compound & space group & system & functional & remark & result \\
\hline
Hf5In3 & - & (110) film, thickness ≈ 11 Å, indexed as {100} in the underlying cubic cell, Ga substituted for the outermost In & GGA-PBEsol & - & electronic DOS in a window of about ±0.2 eV centered on the Fermi energy 1.011 states/eV per atom \\
Ba2ZnNAs & P21/m & (010) surface, 6.2 Å film & GGA-PBEsol & - & EA 2.84 eV \\
Ni3Sn2Sb2(010) surface & Cm & 10.1 Å thick film & r2SCAN meta-GGA & - & surface energy γ 0.93 J/m^2 \\
Sn3S4Se2 & R3 & sheet, layer count 3 & GW (G₀W₀@r2SCAN) & - & calculated VBM–CBM gap 2.18 eV \\
Ba3Ir4Ge16 & Fmmm & point defect Y_Ba (18-fold site), on 1 of 6 sublattice sites & r2SCAN meta-GGA & - & substitution energy E_sub 0.70 eV \\
AlB2-type TiB2 & P6/mmm & - & DFT-LDA & - & electronic DOS in a window of about ±0.2 eV centered on the Fermi energy 0.140 states/eV per atom \\
Ta2WC3 & I4/mmm & - & GGA-PBEsol & - & volume 10.7 Å3/atom \\
Pt3Ni(110) surface & Pmmm & 4.4 Å thick film & GGA-PBEsol & doubtful & spin polarisation in the vicinity of the Fermi level -36.43 % \\